DFT results

When trigonal Zr2SeTe3 (P3m1, No. 156) (-0.5% biaxial strain in the (0001) plane) is calculated with LDA, the volume per atom is 27.7 Å^3/atom.